Calculated properties

We ran r²SCAN on an O atom (bonded to 2 In and 1 Ga; 3.41 Å from the defect) at an O vacancy (charge +2; the missing O was bonded to 1 In, 1 Ga and 1 Zn; nearest metals Ga at 2.1 Å, In at 2.4 Å, Zn at 2.4 Å, Zn at 2.8 Å and In at 3.2 Å) in low-density amorphous InGaZnO₄ (5.24 g/cm³) (remark: not checked against measurements; a learned potential made the glass; without the cell's charged background, about 0.2 eV higher per unit of positive charge; with the core hole its sign may differ) and found that its initial-state O 1s binding-energy shift (relative to its element's mean in the defect-free film) is -0.34 eV and its initial-state O 1s binding-energy shift (relative to the same atom without the defect) is -0.01 eV.
We ran r²SCAN on an O atom (neighbours Zn at 1.86 Å (which has 4 O), Zn at 1.88 Å (4 O), In at 2.05 Å (5 O); 2.45 Å from the defect) at interstitial H (charge -1; as H on metal; nearest metals In at 1.9 Å, In at 2.1 Å, In at 3.0 Å, Zn at 3.3 Å and Ga at 3.6 Å) in amorphous phase of In-Ga-Zn-O with 4:2:3 cation stoichiometry (remark: not checked against measurements; a learned potential made the glass; usually not the lowest form at this charge; without the cell's charged background, about 0.2 eV higher per unit of positive charge; with the core hole its sign may differ) and found that its initial-state O 1s binding-energy shift (relative to its element's mean in the defect-free film) is -0.60 eV and its initial-state O 1s binding-energy shift (relative to the same atom without the defect) is -0.41 eV.
We ran r²SCAN on an O atom (bonded to 2 In and 1 Ga; to 2 In and 2 Ga without the defect; 3.89 Å from the defect) at interstitial H (charge +1; as a hydroxyl; nearest metals Zn at 2.4 Å, In at 2.6 Å, In at 2.7 Å, Zn at 2.8 Å and Ga at 2.9 Å) in amorphous phase of In-Ga-Zn-O with 2:2:1 cation stoichiometry (remark: not checked against measurements; a learned potential made the glass; without the cell's charged background, about 0.2 eV higher per unit of positive charge; with the core hole its sign may differ) and found that its initial-state O 1s binding-energy shift (relative to its element's mean in the defect-free film) is -0.08 eV and its initial-state O 1s binding-energy shift (relative to the same atom without the defect) is -0.22 eV.
When an O atom (bonded to 2 Ga and 2 Zn; 3.34 Å from the defect) at interstitial H (charge -1; as H on metal; nearest metals Zn at 1.7 Å, In at 1.9 Å, Zn at 2.3 Å, Zn at 2.9 Å and Ga at 3.1 Å) in amorphous phase of In-Ga-Zn-O with 1:1:2 cation stoichiometry is calculated with r²SCAN (remark: not checked against measurements; a learned potential made the glass; usually not the lowest form at this charge; includes a lasting rearrangement of the glass; without the cell's charged background, about 0.2 eV higher per unit of positive charge; with the core hole its sign may differ), the initial-state O 1s binding-energy shift (relative to its element's mean in the defect-free film) is 0.43 eV and the initial-state O 1s binding-energy shift (relative to the same atom without the defect) is 0.13 eV.
We ran r²SCAN on an O atom (bonded to 2 In, 1 Ga and 1 Zn; 3.35 Å from the defect) at interstitial H (charge -1; as a hydroxyl; nearest metals Zn at 2.6 Å, Ga at 2.6 Å, Ga at 2.7 Å, In at 3.3 Å and In at 3.3 Å) in amorphous In-Ga-Zn oxide (In:Ga:Zn = 1:3:2) (remark: not checked against measurements; a learned potential made the glass; metals trap two of the electrons, and in HSE06 such forms are almost never as stable as charge +1; without the cell's charged background, about 0.2 eV higher per unit of positive charge; with the core hole its sign may differ) and found that its initial-state O 1s binding-energy shift (relative to its element's mean in the defect-free film) is -0.09 eV and its initial-state O 1s binding-energy shift (relative to the same atom without the defect) is -0.06 eV.
We ran r²SCAN on an O atom (bonded to 1 In and 3 Zn; 2.71 Å from the defect) at an O vacancy holding two H (charge 0; as two H on metals; the missing O was bonded to 2 In and 2 Zn; nearest metals Zn at 1.9 Å, Zn at 2.3 Å, In at 2.4 Å, In at 2.6 Å and Zn at 2.7 Å) in amorphous oxide of In and Zn in the atomic ratio 1:3 (remark: not checked against measurements; a learned potential made the glass; includes a lasting rearrangement of the glass; with the core hole its sign may differ) and found that its initial-state O 1s binding-energy shift (relative to its element's mean in the defect-free film) is 0.08 eV and its initial-state O 1s binding-energy shift (relative to the same atom without the defect) is -0.04 eV.
We ran r²SCAN on an O atom (bonded to 4 Zn; 3.96 Å from the defect) at an O vacancy holding one H (charge -1; as H on metal; the missing O was bonded to 4 Zn; nearest metals Zn at 1.8 Å, Zn at 1.9 Å, Zn at 2.2 Å, Zn at 2.8 Å and Zn at 3.4 Å) in amorphous In-Zn oxide (In:Zn = 1:5) (remark: not checked against measurements; a learned potential made the glass; it may ionize in a larger cell; metals trap two of the electrons, and in HSE06 such forms are almost never as stable as charge +1; without the cell's charged background, about 0.2 eV higher per unit of positive charge; with the core hole its sign may differ) and found that its initial-state O 1s binding-energy shift (relative to its element's mean in the defect-free film) is -0.44 eV and its initial-state O 1s binding-energy shift (relative to the same atom without the defect) is -0.32 eV.
When an O atom (bonded to 3 Ga; 3.91 Å from the defect) at an O vacancy (charge 0; the missing O was bonded to 4 Ga; nearest metals Ga at 1.5 Å, Ga at 1.8 Å, Ga at 2.3 Å, Ga at 2.3 Å and Ga at 3.4 Å) in am-Ga₂O₃ is calculated with r²SCAN (remark: not checked against measurements; a learned potential made the glass; with the core hole its sign may differ), the initial-state O 1s binding-energy shift (relative to its element's mean in the defect-free film) is 0.56 eV and the initial-state O 1s binding-energy shift (relative to the same atom without the defect) is 0.29 eV.
When an O atom (bonded to 3 In and 1 Zn; 3.76 Å from the defect) at interstitial H (charge -1; as H on metal; nearest metals Zn at 1.6 Å, Zn at 1.7 Å, Ga at 3.1 Å, In at 3.3 Å and In at 3.3 Å) in amorphous phase of In-Ga-Zn-O with 3:1:2 cation stoichiometry is calculated with r²SCAN (remark: not checked against measurements; a learned potential made the glass; usually not the lowest form at this charge; without the cell's charged background, about 0.2 eV higher per unit of positive charge; with the core hole its sign may differ), the initial-state O 1s binding-energy shift (relative to its element's mean in the defect-free film) is 0.30 eV and the initial-state O 1s binding-energy shift (relative to the same atom without the defect) is 0.08 eV.
When an O atom (bonded to 3 Ga and 1 Zn; to 2 Ga and 1 Zn without the defect; 3.69 Å from the defect) at an O vacancy (charge +2; the missing O was bonded to 2 Ga and 2 Zn; nearest metals Ga at 2.5 Å, Zn at 2.6 Å, Zn at 3.0 Å, Ga at 3.1 Å and Zn at 3.1 Å) in amorphous Ga-Zn oxide (Ga:Zn = 1:1) is calculated with r²SCAN (remark: not checked against measurements; a learned potential made the glass; without the cell's charged background, about 0.2 eV higher per unit of positive charge; with the core hole its sign may differ), the initial-state O 1s binding-energy shift (relative to its element's mean in the defect-free film) is 0.54 eV and the initial-state O 1s binding-energy shift (relative to the same atom without the defect) is 0.46 eV.
When an O vacancy (charge +2) in amorphous Ga-Zn oxide (Ga:Zn = 1:2) is calculated with r²SCAN (remark: not checked against measurements; a learned potential made the glass; without the cell's charged background, about 0.2 eV higher per unit of positive charge; with the core hole its sign may differ; most sites include a lasting rearrangement of the glass), the initial-state O 1s binding-energy shift (averaged over the O within 4 Å of the defect, relative to the same atoms without it, mean over 7 sites) is 0.15 eV, the initial-state O 1s binding-energy shift (averaged over the O within 4 Å of the defect, relative to the same atoms without it, lowest of 7 sites) is 0.03 eV and the initial-state O 1s binding-energy shift (averaged over the O within 4 Å of the defect, relative to the same atoms without it, highest of 7 sites) is 0.26 eV.
We ran r²SCAN on an O atom (bonded to 3 In and 1 Zn; 3.07 Å from the defect) at interstitial H (charge -1; as a hydroxyl; nearest metals In at 2.5 Å, In at 2.6 Å, In at 2.6 Å, In at 2.7 Å and Zn at 3.4 Å) in amorphous phase of In-Ga-Zn-O with 5:1:3 cation stoichiometry (remark: not checked against measurements; a learned potential made the glass; it may ionize in a larger cell; metals trap two of the electrons, and in HSE06 such forms are almost never as stable as charge +1; includes a lasting rearrangement of the glass; without the cell's charged background, about 0.2 eV higher per unit of positive charge; with the core hole its sign may differ) and found that its initial-state O 1s binding-energy shift (relative to its element's mean in the defect-free film) is 0.15 eV and its initial-state O 1s binding-energy shift (relative to the same atom without the defect) is -0.38 eV.
When an O atom (bonded to 1 In and 2 Ga; 3.96 Å from the defect) at an O vacancy holding one H (charge -1; as H on metal; the missing O was bonded to 4 In; nearest metals In at 2.0 Å, In at 2.1 Å, In at 2.2 Å, In at 2.8 Å and Ga at 3.3 Å) in amorphous oxide of In and Ga in the atomic ratio 1:2 is calculated with r²SCAN (remark: not checked against measurements; a learned potential made the glass; metals trap two of the electrons, and in HSE06 such forms are almost never as stable as charge +1; without the cell's charged background, about 0.2 eV higher per unit of positive charge; with the core hole its sign may differ), the initial-state O 1s binding-energy shift (relative to its element's mean in the defect-free film) is 0.42 eV and the initial-state O 1s binding-energy shift (relative to the same atom without the defect) is -0.07 eV.
We ran r²SCAN on an O atom (bonded to 2 In and 2 Ga; 3.09 Å from the defect) at an O vacancy (charge 0; the missing O was bonded to 1 In and 2 Ga; nearest metals Ga at 1.6 Å, In at 2.2 Å, Ga at 3.1 Å, Ga at 3.7 Å and In at 3.8 Å) in amorphous oxide of In and Ga in the atomic ratio 1:1 (remark: not checked against measurements; a learned potential made the glass; with the core hole its sign may differ) and found that its initial-state O 1s binding-energy shift (relative to its element's mean in the defect-free film) is 0.03 eV and its initial-state O 1s binding-energy shift (relative to the same atom without the defect) is 0.02 eV.
When an O atom (bonded to 1 In and 2 Ga; 3.72 Å from the defect) at interstitial H (charge +1; as a hydroxyl; nearest metals In at 2.6 Å, Zn at 2.7 Å, In at 2.7 Å, Ga at 2.7 Å and In at 2.8 Å) in amorphous phase of In-Ga-Zn-O with 3:1:1 cation stoichiometry is calculated with r²SCAN (remark: not checked against measurements; a learned potential made the glass; without the cell's charged background, about 0.2 eV higher per unit of positive charge; with the core hole its sign may differ), the initial-state O 1s binding-energy shift (relative to its element's mean in the defect-free film) is -0.19 eV and the initial-state O 1s binding-energy shift (relative to the same atom without the defect) is 0.07 eV.
When an O atom (bonded to 3 In and 1 Ga; 3.95 Å from the defect) at an O vacancy (charge 0; the missing O was bonded to 3 In and 1 Ga; nearest metals In at 1.4 Å, Ga at 2.1 Å, In at 2.3 Å, In at 2.6 Å and Zn at 3.3 Å) in amorphous In-Ga-Zn oxide (In:Ga:Zn = 3:2:1) is calculated with r²SCAN (remark: not checked against measurements; a learned potential made the glass; it may ionize in a larger cell; with the core hole its sign may differ), the initial-state O 1s binding-energy shift (relative to its element's mean in the defect-free film) is 0.59 eV and the initial-state O 1s binding-energy shift (relative to the same atom without the defect) is 0.39 eV.
We ran r²SCAN on an O atom (bonded to 3 In and 1 Ga; 2.66 Å from the defect) at interstitial H (charge -1; as a hydroxyl; nearest metals Ga at 2.4 Å, In at 2.7 Å, In at 2.9 Å, Zn at 2.9 Å and In at 3.1 Å) in amorphous phase of In-Ga-Zn-O with 2:1:1 cation stoichiometry (remark: not checked against measurements; a learned potential made the glass; the structure isn't a minimum in HSE06; it may ionize in a larger cell; metals trap two of the electrons, and in HSE06 such forms are almost never as stable as charge +1; includes a lasting rearrangement of the glass; without the cell's charged background, about 0.2 eV higher per unit of positive charge; with the core hole its sign may differ) and found that its initial-state O 1s binding-energy shift (relative to its element's mean in the defect-free film) is -0.48 eV and its initial-state O 1s binding-energy shift (relative to the same atom without the defect) is -0.17 eV.
When an O atom (bonded to 3 In and 1 Zn; 2.84 Å from the defect) at an O vacancy (charge +2; the missing O was bonded to 3 In and 1 Zn; nearest metals Zn at 2.1 Å, In at 2.2 Å, In at 2.3 Å, In at 2.3 Å and Ga at 3.4 Å) in amorphous phase of In-Ga-Zn-O with 10:1:1 cation stoichiometry is calculated with r²SCAN (remark: not checked against measurements; a learned potential made the glass; without the cell's charged background, about 0.2 eV higher per unit of positive charge; with the core hole its sign may differ), the initial-state O 1s binding-energy shift (relative to its element's mean in the defect-free film) is 0.19 eV and the initial-state O 1s binding-energy shift (relative to the same atom without the defect) is 0.33 eV.